When B on the Ge site in calcium orthogermanate (Ca<sub>2</sub>GeO<sub>4</sub>) [Fddd, #70] (substituted fraction x = 1/4) is calculated with r2SCAN, the net magnetic moment of the simulation cell (spin only) is 1 μ_B and the maximum site-projected spin moment is 0.194 μ_B.
When the (110) surface of Ra2CaSeO6 [Fm-3m] (11.7 Å film) is calculated with MS0, the calculated E<sub>g</sub> is 2.15 eV.
When Zr<sub>3</sub>PtN(110) [Cmcm, #63] (9.6 Å slab) is calculated with r2SCAN, the surface energy σ is 2.05 J m-2.
When a neutral Al-site vacancy (site 2 of 3) in In<sub>3</sub>Al<sub>3</sub>N<sub>5</sub>P [Cm, #8] (pure-element reservoirs, 36-atom supercell) is calculated with PBEsol, the formation energy E<sub>f</sub> is 5.05 eV.
We ran HSE06 on BaCuSi(100) [P4/nmm, #129] (10.4 Å slab) and found that its calculated E<sub>g</sub> is 0.00 eV.
When P on the Ge site (next to 4 Si) in ordered Ge<sub>0.25</sub>Si<sub>0.75</sub> [Pm, #6] (substituted fraction x = 1/8) is calculated with r2SCAN, the lattice parameter along the a axis is 6.715 angstrom, the lattice parameter b is 3.860 angstrom, the unit-cell edge length c is 12.69 angstrom, the ⟨d<sub>NN</sub>⟩ (dopant site, 4-fold coordination) is 2.360 angstrom and the relative change in mean atomic volume is -0.848 %.
We ran TASK on an isolated sheet of diindium tritelluride (In<sub>2</sub>Te<sub>3</sub>) and found that its calculated width of the largest electronic gap close to E<sub>F</sub> is 1.292 eV and its calculated E<sub>gap</sub> (HOMO-LUMO) is 1.292 eV.
We ran r2SCAN on Hg substituting for In (site 2 of 2) in In3AlSb4 [I-42m] (1 in 12) and found that its lattice parameter along the a axis is 6.432 angstrom, its unit-cell edge length c is 12.97 angstrom, its ⟨d<sub>NN</sub>⟩ (dopant site, 4-fold coordination) is 2.803 angstrom and its relative change in mean atomic volume is -0.280 %.
When Zn on the Pd site in PdAl<sub>5</sub> [I4/mcm, #140] (substituted fraction x = 1/8) is calculated with PET-OMat-S (machine-learned potential), the substitution energy E<sub>sub</sub> is 2.64 eV.
We ran r2SCAN on D022-TiNi<sub>3</sub>(100) (3.5 Å slab) and found that its average nearest-neighbour interatomic distance is 2.400 angstrom, its extent of the slab's atomic coordinates along the surface normal is 1.816 angstrom and its minimum nearest-neighbour distance is 2.394 angstrom.
When a neutral Zr-site vacancy in Zr<sub>2</sub>RuGa<sub>3</sub> [P6<sub>3</sub>/mmc, #194] (supercell size: 36 atoms) is calculated with r2SCAN, the electronic density of states near the Fermi level (within about 0.4 eV) is 0.556 states/eV per atom.
We ran MS-PBEl on the (110) surface of BaCa2Mg [P4/mmm] (11.1 Å film) and found that its electronic density of states near the Fermi level (within about 0.2 eV) is 1.349 states/eV per atom.
We ran r2SCAN+SOC on a neutral Nb-site vacancy (site 1 of 3) in ordered Ta<sub>0.5</sub>Nb<sub>1.5</sub>C [Pmn2<sub>1</sub>, #31] (pure-element reservoirs, 24-atom supercell) and found that its formation energy E<sub>f</sub> is 4.96 eV.
When Mg<sub>3</sub>RhGa<sub>2</sub>(001) [Immm, #71] (7.7 Å slab) is calculated with PBEsol, the surface energy σ is 0.79 J m-2.
When a neutral Nb-site vacancy in Ti<sub>2</sub>NbGe<sub>2</sub> [P4/mbm, #127] (supercell size: 40 atoms) is calculated with vdW-DF-cx, the electronic density of states near the Fermi level (within about 0.4 eV) is 0.614 states/eV per atom.
We ran HSEsol on FeCo<sub>10</sub>Ni [Pmm2, #25] and found that its net magnetization is 1.82 Bohr magnetons per atom.
When La<sub>2</sub>PbSnO<sub>6</sub> [R3, #146] is calculated with PBEsol, the hole effective mass m<sub>h</sub>* harmonically averaged over directions is 2.122 m_0, the shear modulus (VRH average) is 34.55 GPa, the Hill-averaged Young's modulus is 92.67 GPa, the stiffness matrix element C11 is 198.6 GPa, the stiffness matrix element C12 is 121.3 GPa and the stiffness matrix element C13 is 76.02 GPa.
When LiTaCoGa [F-43m] is calculated with HISS, the calculated E<sub>g</sub> is 1.73 eV.
We ran PBEsol on a thin (010)-oriented layer of Ca<sub>2</sub>PbSnO<sub>6</sub> (thickness: approx. 12 Å, indexing: ordered cell, substitution: S for outermost O) and found that its E<sub>vac</sub> − E<sub>CBM</sub> is 5.61 eV.
We ran PET-MAD-S 1.6 (machine-learned potential) on Ge substituting for P in Ga2PSb [I-42d] (1 in 10) and found that its substitution energy E<sub>sub</sub> is 0.92 eV.
When the (110) surface of Ti2Mo2Ru [I4/mmm] (6.5 Å film) is calculated with PBEsol, the work function φ is 4.59 eV.
When Nb<sub>2</sub>O<sub>2</sub>F<sub>3</sub>(001) [C2/c, #15] (13.4 Å slab) is calculated with r2SCAN+rVV10, the surface energy σ is 1.25 J m-2.
We ran SevenNet-l3i5 (machine-learned potential) on TiPt2Zn2 [C2/m] and found that its bulk elastic modulus is 160 GPa.
We ran PBEsol on Hf on the Zr site in Mg<sub>2</sub>ScZrAu<sub>2</sub>Ag<sub>2</sub> [P-4m2, #115] (substituted fraction x = 1/4) and found that its substitution energy E<sub>sub</sub> is 0.14 eV.
We ran r2SCAN on Ag<sub>5</sub>Al<sub>6</sub> [C2/m, #12] and found that its minimum nearest-neighbour distance is 2.734 angstrom.
When vanadium on the Ti site (next to 2 As, 3 Ga and 10 Ti) in Ti<sub>10</sub>Ga<sub>3</sub>As<sub>3</sub> [P-62m, #189] (substituted fraction x = 1/20) is calculated with HSE12 (remark: doubtful: the cells may be in different spin or electronic states, so their differences needn't come from the stated change), the electronic density of states near the Fermi level (within about 0.4 eV) is 0.340 states/eV per atom.
We ran r2SCAN on ScHfCu [I4mm, #107] and found that its average volume per atom is 19.0 Å^3/atom.
We ran PBEsol on Co on the Si site (site 2 of 2) in pseudowollastonite-type strontium metasilicate (substituted fraction x = 1/6) and found that its net magnetic moment of the simulation cell (spin only) is 3 μ_B and its maximum site-projected spin moment is 1.884 μ_B.
We ran PBEsol+SOC on TaTi<sub>2</sub>O<sub>6</sub>(11-20) [P-31m, #162] (5.0 Å slab) and found that its E<sub>vac</sub> − E<sub>CBM</sub> is 4.31 eV.
We ran HSEsol on Pd<sub>3</sub>Sb<sub>2</sub>(010) [Ibam, #72] (5.4 Å slab) and found that its work function φ is 4.35 eV.
We ran PBEsol+DMFT on Fe<sub>3</sub>S<sub>8</sub> [R-3, #148] and found that its highest long-lived on-site d-electron moment in the paramagnetic (PM) phase is 0.412 μ_B and its largest instantaneous d-electron local moment is 1.565 μ_B.
When Rb<sub>2</sub>LiCrBr<sub>6</sub> [P-3m1, #164] is calculated with HLE17, the maximum site-projected spin moment is 3.359 μ_B.